Simulation summary

Within r2SCAN+rVV10, PS2 [P21] is found to have a lattice thermal conductivity along the a axis at 300 K from the Boltzmann transport equation with r2SCAN of 1.59 W/(m K), a lattice thermal conductivity along the b axis at 300 K (BTE, r2SCAN) of 0.97 W/(m K), a phonon thermal conductivity along the c axis at 300 K from r2SCAN Boltzmann transport calculations of 1.63 W/(m K), a phonon MFP at 50% of cumulative κL at 300 K from the Boltzmann transport equation with r2SCAN of 18.1 nm, a Tr(κL)/3 of the isotopically pure material at 300 K (BTE, r2SCAN functional) of 1.49 W/(m K) and a relative weight of four-phonon processes in the scattering of heat-conducting phonons at 300 K (r2SCAN Boltzmann transport) of 9.0 %.

Within r2SCAN+rVV10, Cd3ZnSe4 [P-43m] is found to have a lattice thermal conductivity along the a axis at 300 K from the Boltzmann transport equation with r2SCAN of 4.99 W/(m K), a lattice thermal conductivity along the b axis at 300 K (BTE, r2SCAN) of 4.99 W/(m K), a phonon thermal conductivity along the c axis at 300 K from r2SCAN Boltzmann transport calculations of 4.99 W/(m K), a phonon MFP at 50% of cumulative κL at 300 K from the Boltzmann transport equation with r2SCAN of 104.6 nm, a Tr(κL)/3 of the isotopically pure material at 300 K (BTE, r2SCAN functional) of 5.06 W/(m K) and a four-phonon contribution to the total scattering rate of heat-carrying phonons at 300 K (dispersion-corrected r2SCAN) of 27.6 %.

ZnAlPS [R3m] was studied in r²SCAN, where its lattice thermal conductivity along the a axis at 300 K from the Boltzmann transport equation with r2SCAN equals 22.66 W/(m K), its lattice thermal conductivity along the b axis at 300 K (BTE, r2SCAN) equals 22.66 W/(m K), its phonon thermal conductivity along the c axis at 300 K from r2SCAN Boltzmann transport calculations equals 19.44 W/(m K), its phonon MFP at 50% of cumulative κL at 300 K from the Boltzmann transport equation with r2SCAN equals 159.5 nm, its Tr(κL)/3 of the isotopically pure material at 300 K (BTE, r2SCAN functional) equals 22.41 W/(m K) and its relative weight of four-phonon processes in the scattering of heat-conducting phonons at 300 K (r2SCAN Boltzmann transport) equals 8.3 %.

zircon-type TiSiO4 was studied in r²SCAN, where its lattice thermal conductivity along the a axis at 300 K from the Boltzmann transport equation with r2SCAN equals 9.44 W/(m K), its lattice thermal conductivity along the b axis at 300 K (BTE, r2SCAN) equals 9.44 W/(m K), its phonon thermal conductivity along the c axis at 300 K from r2SCAN Boltzmann transport calculations equals 7.95 W/(m K), its phonon MFP at 50% of cumulative κL at 300 K from the Boltzmann transport equation with r2SCAN equals 10.8 nm, its Tr(κL)/3 of the isotopically pure material at 300 K (BTE, r2SCAN functional) equals 8.99 W/(m K) and its relative weight of four-phonon processes in the scattering of heat-conducting phonons at 300 K (r2SCAN Boltzmann transport) equals 8.5 %.

Ca3Hf2O7 [Cmc2_1] was studied in r²SCAN, where its lattice thermal conductivity along the a axis at 300 K from the Boltzmann transport equation with r2SCAN equals 3.33 W/(m K), its lattice thermal conductivity along the b axis at 300 K (BTE, r2SCAN) equals 4.20 W/(m K), its phonon thermal conductivity along the c axis at 300 K from r2SCAN Boltzmann transport calculations equals 4.09 W/(m K), its phonon MFP at 50% of cumulative κL at 300 K from the Boltzmann transport equation with r2SCAN equals 42.9 nm, its Tr(κL)/3 of the isotopically pure material at 300 K (BTE, r2SCAN functional) equals 3.88 W/(m K) and its relative weight of four-phonon processes in the scattering of heat-conducting phonons at 300 K (r2SCAN Boltzmann transport) equals 7.8 %.

Within r²SCAN, matlockite-type BaBrF is found to have a lattice thermal conductivity along the a axis at 300 K from the Boltzmann transport equation with r2SCAN of 2.65 W/(m K), a lattice thermal conductivity along the b axis at 300 K (BTE, r2SCAN) of 2.65 W/(m K), a phonon thermal conductivity along the c axis at 300 K from r2SCAN Boltzmann transport calculations of 1.73 W/(m K), a phonon MFP at 50% of cumulative κL at 300 K from the Boltzmann transport equation with r2SCAN of 11.2 nm, a Tr(κL)/3 of the isotopically pure material at 300 K (BTE, r2SCAN functional) of 2.36 W/(m K) and a relative weight of four-phonon processes in the scattering of heat-conducting phonons at 300 K (r2SCAN Boltzmann transport) of 15.0 %.

Within r²SCAN, KAlSb4 [Pnma] is found to have a lattice thermal conductivity along the a axis at 300 K from the Boltzmann transport equation with r2SCAN of 0.66 W/(m K), a lattice thermal conductivity along the b axis at 300 K (BTE, r2SCAN) of 2.91 W/(m K), a phonon thermal conductivity along the c axis at 300 K from r2SCAN Boltzmann transport calculations of 0.69 W/(m K), a phonon MFP at 50% of cumulative κL at 300 K from the Boltzmann transport equation with r2SCAN of 14.6 nm, a Tr(κL)/3 of the isotopically pure material at 300 K (BTE, r2SCAN functional) of 1.43 W/(m K) and a relative weight of four-phonon processes in the scattering of heat-conducting phonons at 300 K (r2SCAN Boltzmann transport) of 14.7 %.

ZnGaPS [R3m] was studied in r²SCAN, where its lattice thermal conductivity along the a axis at 300 K from the Boltzmann transport equation with r2SCAN equals 30.35 W/(m K), its lattice thermal conductivity along the b axis at 300 K (BTE, r2SCAN) equals 30.35 W/(m K), its phonon thermal conductivity along the c axis at 300 K from r2SCAN Boltzmann transport calculations equals 33.02 W/(m K), its phonon MFP at 50% of cumulative κL at 300 K from the Boltzmann transport equation with r2SCAN equals 415.2 nm, its Tr(κL)/3 of the isotopically pure material at 300 K (BTE, r2SCAN functional) equals 32.67 W/(m K) and its relative weight of four-phonon processes in the scattering of heat-conducting phonons at 300 K (r2SCAN Boltzmann transport) equals 10.0 %.

Within r²SCAN, rutile-type PdF2 [P4_2/mnm] (remark: without scattering by spins) is found to have a lattice thermal conductivity along the a axis at 300 K from the Boltzmann transport equation with r2SCAN of 9.11 W/(m K), a lattice thermal conductivity along the b axis at 300 K (BTE, r2SCAN) of 9.11 W/(m K), a phonon thermal conductivity along the c axis at 300 K from r2SCAN Boltzmann transport calculations of 14.33 W/(m K), a Tr(κL)/3 of the isotopically pure material at 300 K (BTE, r2SCAN functional) of 10.97 W/(m K) and a LTC in the direction of easiest heat flow at 300 K from the phonon Boltzmann equation at the r2SCAN level of 14.33 W/(m K).

K2PdAs2 [Cmcm] was studied in r²SCAN, where its lattice thermal conductivity along the a axis at 300 K from the Boltzmann transport equation with r2SCAN equals 0.69 W/(m K), its lattice thermal conductivity along the b axis at 300 K (BTE, r2SCAN) equals 0.69 W/(m K), its phonon thermal conductivity along the c axis at 300 K from r2SCAN Boltzmann transport calculations equals 1.00 W/(m K), its phonon MFP at 50% of cumulative κL at 300 K from the Boltzmann transport equation with r2SCAN equals 15.0 nm, its Tr(κL)/3 of the isotopically pure material at 300 K (BTE, r2SCAN functional) equals 0.80 W/(m K) and its relative weight of four-phonon processes in the scattering of heat-conducting phonons at 300 K (r2SCAN Boltzmann transport) equals 11.3 %.

Cu2ZnSiTeS3 [Cm] was studied in r²SCAN, where its lattice thermal conductivity along the a axis at 300 K from the Boltzmann transport equation with r2SCAN equals 6.54 W/(m K), its lattice thermal conductivity along the b axis at 300 K (BTE, r2SCAN) equals 5.10 W/(m K), its phonon thermal conductivity along the c axis at 300 K from r2SCAN Boltzmann transport calculations equals 5.87 W/(m K), its phonon MFP at 50% of cumulative κL at 300 K from the Boltzmann transport equation with r2SCAN equals 138.2 nm, its Tr(κL)/3 of the isotopically pure material at 300 K (BTE, r2SCAN functional) equals 5.77 W/(m K) and its relative weight of four-phonon processes in the scattering of heat-conducting phonons at 300 K (r2SCAN Boltzmann transport) equals 12.2 %.

LuBiS3 [R3c] was studied in r²SCAN, where its lattice thermal conductivity along the a axis at 300 K from the Boltzmann transport equation with r2SCAN equals 2.25 W/(m K), its lattice thermal conductivity along the b axis at 300 K (BTE, r2SCAN) equals 2.25 W/(m K), its phonon thermal conductivity along the c axis at 300 K from r2SCAN Boltzmann transport calculations equals 2.68 W/(m K), its phonon MFP at 50% of cumulative κL at 300 K from the Boltzmann transport equation with r2SCAN equals 37.6 nm, its Tr(κL)/3 of the isotopically pure material at 300 K (BTE, r2SCAN functional) equals 2.40 W/(m K) and its relative weight of four-phonon processes in the scattering of heat-conducting phonons at 300 K (r2SCAN Boltzmann transport) equals 10.1 %.